Computed values

PBEsol predicts that a 2D sheet of MoSe₂ has an ionization potential (IP) of 5.36 eV.
PBEsol predicts that HfTiO₄ [P321] has a volume per atom of 25.9 Å³/atom.
PBEsol gives a neutral copper interstitial in CuAlSnO₄ [Imma] (supercell size: 28 atoms, reference: pure elements) (remark: doubtful: it includes the strain energy of another functional's geometry) a ΔEf of 1.69 eV.
PBE predicts that the (11-20) ZrMoN₂ surface [P-6m2] (thickness t = 9.0 Å) has an average nearest-neighbor distance of 2.117 angstrom, a slab thickness between the outermost nuclei of 7.670 angstrom and a shortest nearest-neighbor distance of 2.032 angstrom.
PBEsol gives Sc₃In₃Y₂N₈ [Pm] (remark: doubtful) a harmonic average of the effective mass of holes over crystal directions of 0.526 m₀.
PBEsol predicts that the (001) surface of NiFe [Pmma] (12.9 Å film) has a surface energy per unit area of 2.41 J m-2.
PBE gives the (1 0 0) TiCoNiSi₆ surface [I4mm] (thickness t = 7.3 Å) a workfunction of 4.66 eV.
SevenNet-0 (machine-learned potential) gives Ti₅NbRu₆ [I4/mmm] a bulk modulus K of 215 GPa.
LDA gives a neutral aluminum vacancy in Al₃InN₄ [Pm-3m] (simulation box of 32 atoms) a theoretical maximum bandgap in the neighbourhood of the Fermi energy of 2.447 eV and a theoretical electronic gap between occupied and empty levels of 0.000 eV.
PBE gives a neutral cobalt vacancy in Fe₂CoAl [P4/mmm] (simulation box of 32 atoms) a mean outward relaxation of the nearest neighbours around the defect of -0.010 angstrom and a largest host-atom relaxation distance of 0.087 angstrom.
PBEsol predicts that the (0001) A7 Sb surface (thickness t = 18.4 Å) has a workfunction of 4.32 eV. As measured, Sb (R-3m) has a work function of 4.56 eV (approximate, photoelectric threshold).
r2SCAN predicts that the (11-20) surface of Ca2N [R-3m] (8.9 Å film) has a density of electronic states g(E) within roughly 0.2 eV on either side of the Fermi level of 0.308 states/eV per atom.